r2SCAN+D4 predicts that Ag incorporated on the Cd sublattice (AgCd) in CdHg$_2$MgSe$_4$ in #121 (1-in-4 replacement) has a computed largest E$_g$ near the Fermi energy of 0.560 eV and a computed HOMO-LUMO gap of 0.000 eV.

HSE06 gives Te substituting for Se in CuSeO4 in C2/c (1 in 6) (remark: doubtful: it includes the strain energy of another functional's geometry) a ΔE$_{sub}$ of 0.00 eV.